DFT results

r2SCAN+U predicts that Cs8Cu6ReF18 (space group Fm-3m) (remark: the magnetic order is undecided) has a magnetic moment of 0.09 μB per atom.

HSE predicts that Ba2YMoO6 (space group Fm-3m) has a theoretical smallest direct band-gap energy E_g,dir of 1.49 eV.

r²SCAN gives SrZr(BO3)2 (space group P-31c) an E_f of -3.17 eV atom⁻¹.

HSE predicts that ZnBeSiO4 (space group I212121) has an E_f of -2.46 eV atom⁻¹.